A15 elemental iron [Pm-3n], V_{Fe}⁰ center (12-fold site), supercell of 32 atoms by r2SCAN -> average DOS within approximately ±0.4 eV of the Fermi level 0.640 states/eV per atom, spin polarization around the Fermi energy -61.53 %, total spin magnetic moment of the cell 85.06 Bohr magnetons, largest local magnetic moment (spin contribution) 2.897 Bohr magnetons
monoclinic NaSe8Ti5 [C2/m] by HSE12s -> average DOS within approximately ±0.4 eV of the Fermi level 0.398 states/eV per atom
hexagonal AuN3Zr4 [P6_3/mmc], V_{Au}⁰ center, supercell of 48 atoms by WC -> average DOS within approximately ±0.4 eV of the Fermi level 0.440 states/eV per atom
Ba3Ta4O12 [Im-3m], Nb substituting for Ta, 1 in 8 by OFR2 -> average DOS within approximately ±0.4 eV of the Fermi level 0.177 states/eV per atom
Ca2Mg3Zn [P63/mmc] by OFR2 -> average DOS within approximately ±0.4 eV of the Fermi level 0.588 states/eV per atom
tetragonal As4CuZr2 [P-4m2], Sn_{As} center (site 1 of 3), substitution level 1/16 by HSE06 -> average DOS within approximately ±0.4 eV of the Fermi level 0.175 states/eV per atom
tetragonal Cr2P2Sr [I4/mmm], La_{Sr} center, substitution level 1/5 by r2SCAN -> average DOS within approximately ±0.4 eV of the Fermi level 0.571 states/eV per atom, total spin magnetic moment of the cell 0.000 Bohr magnetons, largest local magnetic moment (spin contribution) 2.897 Bohr magnetons
cubic AsCuZn [F-43m], Ga_{Zn} center, substitution level 1/8 by LDA -> average DOS within approximately ±0.4 eV of the Fermi level 0.260 states/eV per atom
orthorhombic PtSrZn [Pnma] by optB88-vdW -> average DOS within approximately ±0.4 eV of the Fermi level 0.347 states/eV per atom
NbW3Al2N6 [R3] by MGGAC -> average DOS within approximately ±0.4 eV of the Fermi level 0.362 states/eV per atom
tetragonal Cu4Si4YZr [P4/mmm] by HSE06 -> average DOS within approximately ±0.4 eV of the Fermi level 0.180 states/eV per atom
triclinic Al8Co3Cu3 [P-1] by r2SCAN -> average DOS within approximately ±0.4 eV of the Fermi level 0.354 states/eV per atom